| Formula | Space group | Method | Remark | top zone-centre optical mode [1/cm] |
|---|---|---|---|---|
| 1T-HfSe2 | P-3m1 | r2SCAN+D3(BJ) | without LO-TO splitting | 222 |
| tetragonal Sc2NbGaC | P4/mmm, tetragonal | HSE06 hybrid DFT | without LO-TO splitting | 663 |